First-principles data

Formula & Space group & Method & Average distance from the Hf site to its 12 nearest neighbors [Å] \\
\hline
Al$_{6}$NbHf & No. 12 & DFT (PBEsol) & 2.869 \\